rhombohedral ZnHfP2 (No. 160), pressure: 2 GPa by DFT-PBE (remark: without LO-TO splitting) => highest phonon wavenumber at q = 0 (without LO–TO splitting) 370 cm-1
tetragonal Ag2In2IClBr2 (No. 99) by DFT-PBE (remark: without LO-TO splitting) => highest phonon wavenumber at q = 0 (without LO–TO splitting) 140 cm-1